Q: What does MEAM (force field) give for Ni3CoFe4 (space group P4mm) (+1% biaxial strain in the (100) plane)?
A: The strain energy per atom is 2.387 meV per atom and the average in-plane stress (tensile positive) is 3.307 GPa.

Q: What does MACE-MPA-0 (machine-learned potential) give for CoYSm (space group Immm) (-1% biaxial strain in the (100) plane)?
A: The strain energy per atom is 1.162 meV per atom and the average in-plane stress (tensile positive) is -0.752 GPa.

Q: What does SevenNet-l3i5 (machine-learned potential) give for ordered NaTaSe1.5S0.5 (space group P3m1) (-2% biaxial strain in the (0001) plane)?
A: The strain energy per atom is 8.657 meV per atom and the average in-plane stress (tensile positive) is -3.513 GPa.

Q: What does EAM (force field) give for AlPd2Pt (space group Fmmm) (-1% uniaxial strain along [100]) (remark: doubtful)?
A: The strain energy per atom is 0.502 meV per atom and the uniaxial stress (tension positive) is -1.044 GPa.

Q: What does PET-OMat-S (machine-learned potential) give for CrN (space group I4/mmm) (+2% biaxial strain in the (110) plane)?
A: The strain energy per atom is 7.776 meV per atom and the average in-plane stress (tensile positive) is 7.234 GPa.

Q: What does MACE-MPA-0 (machine-learned potential) give for TiVFeCo (space group F-43m) (-1.6% biaxial strain in the (001) plane)?
A: The strain energy per atom is 2.618 meV per atom and the average in-plane stress (tensile positive) is -2.050 GPa.

Q: What does DFT (PBEsol) give for InCu3Au4 (space group I4/mmm) (+0.8% uniaxial strain along [100]) (remark: doubtful)?
A: The strain energy per atom is 0.167 meV per atom.

Q: What does DFT (PBEsol) give for rock-salt ZnO (-1.5% uniaxial strain along [111], other dimensions held)?
A: The strain energy per atom is 2.076 meV per atom and the uniaxial stress (tension positive) is -4.603 GPa.

Q: What does MACE-MPA-0 (machine-learned potential) give for TaN (space group P-62m) (+3% uniaxial strain along [1-100])?
A: The strain energy per atom is 7.215 meV per atom and the uniaxial stress (tension positive) is 6.854 GPa.

Task: estimate the DFT (r2SCAN) result for W3Sr2O8 (space group C2/m) (-3.6% biaxial strain in the (010) plane) (remark: doubtful).
Answer: strain energy per atom 34.42 meV per atom

Task: estimate the PET-OMat-S (machine-learned potential) result for CsRbNa2Cd2O4 (space group C2) (+1.2% biaxial strain in the (001) plane).
Answer: strain energy per atom 1.157 meV per atom and average in-plane stress (tensile positive) 0.791 GPa

Task: estimate the rev-vdW-DF2 result for hexagonal BN (+1% uniaxial strain along [1-100]).
Answer: strain energy per atom 2.234 meV per atom and uniaxial stress (tension positive) 8.227 GPa

Task: estimate the HSE06+D3(BJ) result for Pt3SSe5 (space group P31m) (+1.5% uniaxial strain along [11-20], other dimensions held) (remark: doubtful: it relaxed to a cell whose proportions differ from the given one's by over 8%).
Answer: strain energy per atom 2.952 meV per atom and uniaxial stress (tension positive) 3.390 GPa

Q: What does SevenNet-0 (machine-learned potential) give for TaPb2ScO6 (space group P4/mbm) (-2% uniaxial strain along [100])?
A: The strain energy per atom is 3.127 meV per atom and the uniaxial stress (tension positive) is -3.644 GPa.

Task: estimate the DFT (r2SCAN) result for Ga6Co5 (space group Immm) (-1% uniaxial strain along [100]).
Answer: strain energy per atom 1.021 meV per atom and uniaxial stress (tension positive) -2.554 GPa

Q: What does PET-OMat-S (machine-learned potential) give for FeIr3 (space group Pm-3m) (+2.25% uniaxial strain along [110], other dimensions held)?
A: The strain energy per atom is 9.722 meV per atom and the uniaxial stress (tension positive) is 9.815 GPa.

Task: estimate the PET-MAD-S 1.6 (machine-learned potential) result for AuNaC2 (space group P4/mmm) (+2% biaxial strain in the (001) plane).
Answer: strain energy per atom 2.865 meV per atom and average in-plane stress (tensile positive) 1.245 GPa

Q: What does SevenNet-l3i5 (machine-learned potential) give for Ni4W3NbGe4 (space group Pm) (+1.5% biaxial strain in the (001) plane, other dimensions held)?
A: The strain energy per atom is 7.442 meV per atom and the average in-plane stress (tensile positive) is 5.529 GPa.

Task: estimate the DFT (PBEsol) result for Hg3ZnSe4 (space group Amm2) (+1.5% biaxial strain in the (100) plane, other dimensions held).
Answer: strain energy per atom 4.234 meV per atom and average in-plane stress (tensile positive) 1.739 GPa

Task: estimate the PET-MAD-S 1.6 (machine-learned potential) result for GaBPAs (space group R3m) (+2.4% biaxial strain in the (0001) plane).
Answer: strain energy per atom 13.83 meV per atom and average in-plane stress (tensile positive) 5.194 GPa

Q: What does DFT (PBEsol) give for InGaAlSb3 (space group Cm) (+1.5% uniaxial strain along [001])?
A: The strain energy per atom is 1.069 meV per atom and the uniaxial stress (tension positive) is 0.759 GPa.

Q: What does DFT (PBEsol) give for NbTa2SbO10 (space group Pm) (+4.5% biaxial strain in the (010) plane, other dimensions held)?
A: The strain energy per atom is 32.47 meV per atom and the average in-plane stress (tensile positive) is 7.014 GPa.

Task: estimate the SevenNet-l3i5 (machine-learned potential) result for CdLaPS (space group R-3m) (+1.8% shear strain between [0001] and [1-100]).
Answer: strain energy per atom 0.564 meV per atom and shear stress σs 0.403 GPa

Task: estimate the r2SCAN+SOC result for YPd5Al4 (space group P4/mmm) (+1.5% uniaxial strain along [100]) (remark: doubtful: the k-mesh, or the interpolation on it, may be too coarse).
Answer: strain energy per atom 1.283 meV per atom and uniaxial stress (tension positive) 1.663 GPa